compound, space group, system, functional, remark, result
diamond (carbon), -, "substitutional lithium impurity (LiC), charge -1, spin 1, about Cs symmetry, nucleus: Li with 6 C at 1.68 to 2.45 Å, part of the defect, 1.81 Å from the atom with the most spin", r²SCAN on HSE06 geometries, -, ⁷Li Fermi contact coupling A_iso -0.58 MHz; anisotropic ⁷Li hyperfine constant b (A∥ = a + 2b) -3.01 MHz; CQ(⁷Li) 0.60 MHz; local spin population from Voronoi analysis 0.184 electrons
adsorbate-free MgO(100), -, "ordered monolayer of the thiol C10H5F17S (R-SH → RS* + H*, R = 1H,1H,2H,2H-perfluorodecyl, H* on a surface anion)", rev-vdW-DF2, "this kind of calculation missed its lab check; at one density or more, protons moved, so the layer isn't quite the equation's product", "most stable coverage by energy per molecule (among 2.84, 3.25 and 3.79) 3.79 molecules/nm²"
a free-standing (101) film of 6 cation layers cut from tetragonal (P42/nmc) ZrO2, -, "indexed on a 3.6 × 3.6 × 5.2 Å cell, with 2 H2O taken up on each face, doped with 2 Al for Zr and 1 O vacancy per 45 Å² cell, dopants in the second cation layer", r²SCAN+rVV10, not checked against measurements; includes a lasting rearrangement of the host; sensitive to the arrangement of H; the k-mesh can miss a band edge, ionization energy of the surface near the dopants 5.92 eV; energy from the valence band maximum to the vacuum level at the far face 6.89 eV; electron affinity Eea of the film face nearer the dopant atoms 2.12 eV; electron affinity (EA) at the face farther from the dopants 3.09 eV; theoretical bandgap (counting any surface states) 3.80 eV
regular Si–Si bond with an extra F near the interface of SiO₂ on Si₀.₂₅Ge₀.₇₅(001) at its own relaxed lattice constant, -, distance from interface 2 into the Si₀.₂₅Ge₀.₇₅: 0.7 Å, HSE06, one site in one model; one charge is only metastable; the passivant doesn't stay bonded at the defect; the defect moves or rebonds away from this site; this method missed its lab check, "trap energy ET − EV for the 0/-1 transition, with respect to the Si₀.₂₅Ge₀.₇₅ valence band -0.14 eV"
"Sc single atom + V_Te(top) + V_Te(bottom), same column, in free-standing 1H-MoTe₂ monolayer", -, -, HSE06+rVV10 on r²SCAN+rVV10 geometries, not checked against measurements; a trap on the path costs more to leave; leaving the opening costs more, through-sheet diffusion barrier from where the atom lands 0.67 eV
α-quartz SiO2, P3221, "Hf on Si's site next to Zr on Si's site, charge -1, spin 1/2, about C1 symmetry, nucleus: Si with 4 O at 1.58 to 1.63 Å, 5.16 Å from the atom with the most spin", PBEsol on HSE06 geometries, "a lower, rearranged state exists; the isotropic part lacks core polarization", isotropic hyperfine constant a(²⁹Si) -14.6 MHz; b(²⁹Si) (A∥ = a + 2b) -0.75 MHz
pristine Ir(111), -, "O atom (in C5H7O2; bonded to C, and to Ir of the surface; O-C 1.26 Å, O-surface Ir 2.16 Å) of the adsorbed product of the step Cu(acac)2 → Cu(acac)* + acac*, adsorption density 0.98 nm⁻²", r²SCAN ΔSCF on r²SCAN+rVV10 geometries, "its lab check passed, but had no case like this; the product may have lower forms", O 1s core-level binding energy relative to EF (calibrated against one experimental peak) 531.03 eV
the reaction SiCl4* → SiCl3* + Cl* on Si-terminated tetragonal WSi2(112) precovered with 14.5 Si per nm², -, 1.24 nm² cell, harmonic transition-state theory on RPBE//rev-vdW-DF2, the surface itself rearranges; the search may have missed a lower arrangement of the layer; the saddle is mainly another motion than the bond's breaking, "log10(k_rev/s⁻¹) at 300 °C, per site at unit coverages -6.6"
wurtzite gallium nitride, "P6₃mc, No. 186", "lithium–boron defect pair (Liᵢ–B_Ga), charge +1, Cs symmetry, local vibrational mode: the 7th highest of 9, in a phonon gap", r2SCAN, -, angle of the mode eigenvector to the crystallographic c axis at the defect's boron atom 88 deg
clean β2(2×4)-reconstructed InAs(001), -, "reaction Ga(C2H5)3(g) → Ga(C2H5)2* + C2H5* (dissociative adsorption) at the two atoms of one dimer (bare As and bare As), topmost dimer, cell area 2.96 nm²", rev-vdW-DF2//r²SCAN+rVV10, not checked against measurements, "adsorption energy before reaction, E(adsorbed) − E(separated) -0.80 eV; reaction energy from separated reactants to product -1.42 eV"
"hydroxylated β-Ga2O3(010), with 5.8 terminal OH and 5.8 bridging OH per nm²", -, "surface O atom (bonded to H and Ga, and to Al of the adsorbate; 0.1 Å below the adsorbate-free surface's top heavy atom; one of 2 alike) beside the adsorbed product of the step O-H* + AlMe3 → O-AlMe2* + CH4, coverage 0.73 per nm²", r²SCAN ΔSCF on r²SCAN+rVV10 geometries, "its lab check passed, but had no case like this; the product may have lower forms", "O 1s BE (vs. E_vac of the adsorbate-free surface, one-point calibration to experiment) 536.76 eV; oxygen 1s core-electron binding energy shift (ΔCEBE) from the same level in the substrate 1.02 eV; initial-state O 1s chemical shift referenced to the substrate signal -0.05 eV; O 1s final-state shift vs. the substrate line 1.07 eV"
SiH2Cl adsorbed on Co/Si-terminated CoSi(100) precovered with 1.3 iPr-amd per nm², -, "1.56 nm² cell, iPr-amd: N,N'-diisopropylacetamidinate", rev-vdW-DF2, -, "d_min(Si–Co), adsorbate Si to surface Co 2.24 angstrom; shortest bond between an Si atom of the adsorbate and an Si atom of the surface 2.72 angstrom; d_min(H–Co), adsorbate H to surface Co 1.58 angstrom; d_min(Cl–Co), adsorbate Cl to surface Co 2.53 angstrom; maximum Si–H bond distance in the adsorbate 1.75 angstrom; d(Si–Cl) in the adsorbate 2.30 angstrom"
α-Al2O3, R-3c, "La on Al's site next to Si on Al's site, charge -1, C1 symmetry, atom: the defect's Si, with 3 O as neighbours", r2SCAN, -, largest eigenvalue of the on-site force-constant matrix (all other atoms held fixed) 37.0 eV/Å²; on-site force constant along the intermediate principal axis (all other atoms fixed) 32.8 eV/Å²; on-site force constant along the softest direction (all other atoms fixed) 27.0 eV/Å²
"In-Ga-Zn oxide (amorphous, 1:4:1 metal atomic ratio)", -, "O atom (neighbours Ga at 1.89 Å (which has 4 O), Ga at 2.00 Å (5 O), Ga at 2.01 Å (4 O), In at 2.43 Å (6 O); 2.69 Å from the defect) at an O vacancy holding one H (charge 0; as H on metal; the missing O was bonded to 2 Ga; nearest metals Ga at 1.7 Å, Ga at 2.1 Å, Ga at 2.7 Å, Zn at 2.8 Å and Zn at 3.1 Å)", LAK on r²SCAN geometries, not checked against measurements; a learned potential made the glass; it may ionize in a larger cell; this form is never the stable one in HSE06, isotropic component of the ¹⁷O hyperfine tensor -81.8 MHz; principal value of A(¹⁷O) with the smallest magnitude -74.1 MHz; ¹⁷O hyperfine coupling Ayy (intermediate-magnitude principal value) -74.3 MHz; principal ¹⁷O HFCC (largest in magnitude) -97.1 MHz
reaction Al(N(CH3)2)(Me-amd)* → Al(N(CH3)2)* + Me-amd* on Al-terminated NiAl(100), -, "Me-amd: N,N'-dimethylacetamidinate", harmonic transition-state theory on optB88-vdW//rev-vdW-DF2, the same calculation in rev-vdW-DF2 missed its lab check on barriers, "log10 k_fwd (s⁻¹) at 200 °C 9.2; log10 k_fwd (s⁻¹) at 300 °C 10.3; log10 k_fwd (s⁻¹) at 400 °C 11.0; log10(k_rev/s⁻¹) at 300 °C, per site at unit coverages 6.9"
"In-Ga-Zn oxide (amorphous, 10:1:1 metal atomic ratio)", -, "Ga atom (neighbours O at 1.82, 1.85 and 1.91 Å; H at 1.63 Å; nearest metal In at 3.09 Å; 1.63 Å from the defect) at an O vacancy holding one H (charge +1; as H on metal; the missing O was bonded to 2 In and 1 Ga; nearest metals Ga at 2.0 Å, In at 2.3 Å, In at 2.7 Å, Zn at 3.7 Å and Ga at 3.8 Å)", LAK ΔSCF on r²SCAN geometries, "not checked against measurements; a learned potential made the glass; without the cell's charged background, about 0.2 eV higher per unit of positive charge", Ga 2p core-level binding energy shift relative to the Ga average in the defect-free film 0.71 eV